Calculated properties

Within r2SCAN meta-GGA, substitutional Cu on Si sites at the (112)[1-10] symmetric tilt grain boundary of C11b-MoSi2 (0.82 nm² per solute atom) (remark: not checked against measurements) is found to have a Rice-Wang change in the work of separation per solute atom (negative if embrittling) (solute at its most stable site on either fracture surface) of 0.13 eV, a change in the work of separation per area (solute at its most stable site on either fracture surface) of 0.03 J/m² and a free-surface segregation energy from a substitutional site in bulk MoSi2 (negative if bound) (solute at its most stable site on either fracture surface) of -0.55 eV.